Al3Te4 (R-3m, #166) by r2SCAN+rVV10 → Al 3p orbital occupancy per atom 1.9, Te 5s orbital occupancy per atom 1.7, normalized first moment of the occupied Te 5s projected density of states about EF -11.67 eV, Te 5p orbital occupancy per atom 4.3, normalized first moment of the occupied Te 5p projected density of states about EF -3.35 eV
GaBa3S4Br (Pnma, #62) by r2SCAN+rVV10 → normalized first moment of the occupied S 3p projected density of states about the VBM -1.33 eV, Br 4p orbital occupancy per atom 5.8, normalized first moment of the occupied Br 4p projected density of states about the VBM -2.81 eV